First-principles data

crystal	symmetry	case	method	remark	surface energy γ [J/m^2]
CeSn	P6_3/mmc, #194	(10-10) surface, 3.8 Å film	HSE06 hybrid DFT	doubtful: it includes the strain energy of another functional's geometry	0.72
Sr6RhGa2	P-62m, #189	(10-10) surface, 15.3 Å film	GGA-PBEsol	-	0.55
MnFeS3	P21/m	(010) surface, 9.7 Å film	GGA-PBEsol	doubtful	0.66
ordered Mg0.4Cd0.2Zn0.4S	I-4m2, #119	(100) surface, 7.8 Å film	HSE06 hybrid DFT	-	0.50
Zr4MnRh3	P4/mmm	(110) surface, 11.4 Å film	GGA-PBEsol	-	1.85
NbPt6Ni2	C2/m	(100) surface, 16.5 Å film	r2SCAN meta-GGA	-	1.90
KTl2Br3	Immm, #71	(010) surface, 16.4 Å film	PET-OMat-S (machine-learned potential)	-	0.07
AuZn2Ga	P4/mmm, #123	(110) surface, 12.3 Å film	r2SCAN meta-GGA	-	0.49
NbV2Ga2	C2/m, #12	(001) surface, 9.7 Å film	GGA-PBEsol	-	2.66
purple plague (AuAl2)	Fm-3m	(311) surface, 9.1 Å film	vdW-DF2	doubtful: it includes the strain energy of another functional's geometry	0.98
AgZnInSe3	Cm, #8	(010) surface, 4.1 Å film	GGA-PBEsol	-	0.29
TaIr5	Cmmm	(010) surface, 5.8 Å film	HSE03	doubtful: it includes the strain energy of another functional's geometry	2.90
Pb3SSeTe	C2/m, #12	(100) surface, 6.5 Å film	r2SCAN meta-GGA	-	0.48
Ti4CrAlC2	P-6m2, #187	(11-20) surface, 7.5 Å film	MACE-MPA-0 (machine-learned potential)	-	1.99
HfWO4	Cmmm	(100) surface, 13.5 Å film	GGA-PBEsol	-	0.93
ordered Mg0.25Cd0.75S0.25Se0.75	Cm, #8	(010) surface, 8.5 Å film	HSEsol	doubtful: it includes the strain energy of another functional's geometry	0.37
TiZn3	P6_3/mmc, #194	(0001) surface, 4.3 Å film	GGA-PBEsol	-	1.47
Au2AgZn	P4/mmm, #123	(110) surface, 4.2 Å film	HSE06 hybrid DFT	doubtful: it includes the strain energy of another functional's geometry	0.84
Mn5FeCo4	P4/mmm, #123	(110) surface, 5.9 Å film	MEAM (force field)	-	1.79
Hf2Nb2Zn	I4/mmm, #139	(110) surface, 4.7 Å film	PET-OMAD-S (machine-learned potential)	-	1.82
Cs2SCl4Br2	I4/mmm, #139	(100) surface, 11.1 Å film	PET-OMat-S (machine-learned potential)	-	0.07
Fe3Pt4Ni2	C2/m, #12	(001) surface, 7.6 Å film	GGA-PBEsol	-	2.44
La3GeS2	P-3m1, #164	(11-20) surface, 6.4 Å film	GGA-PBEsol	-	1.16
NaFeP	P4/nmm	(100) surface, 11.3 Å film	PET-OMat-S (machine-learned potential)	-	1.06
ScPd5Zn4	P4/mmm, #123	(110) surface, 6.7 Å film	AM05	doubtful: it includes the strain energy of another functional's geometry	1.43
VRh5	Cmmm, #65	(010) surface, 16.9 Å film	SevenNet-l3i5 (machine-learned potential)	-	1.76
BiGaO3	P2_1/c, #14	(001) surface, 11.3 Å film	vdW-DF-C09	doubtful: it includes the strain energy of another functional's geometry	0.63
Co5Ga4Ge	P4/mmm, #123	(101) surface, 11.1 Å film	MACE-MPA-0 (machine-learned potential)	-	1.92
SnGe2Te6	C2/c, #15	(010) surface, 12.3 Å film	r2SCAN meta-GGA	-	0.25
SrPdP	P-6m2, #187	(11-20) surface, 10.2 Å film	MS-PBEl	doubtful: it includes the strain energy of another functional's geometry	0.98
Sr3In4Al2	C2/m, #12	(010) surface, 9.7 Å film	GGA-PBEsol	-	0.81
Pd6Au2Ag	C2/m, #12	(001) surface, 7.9 Å film	r2SCAN meta-GGA	-	1.78